Q: What does revTPSS give for tetragonal WSi2 (space group I4/mmm) (+2% biaxial strain in the (001) plane)?
A: The density of states within about 0.2 eV of the Fermi level is 0.087 states/eV per atom.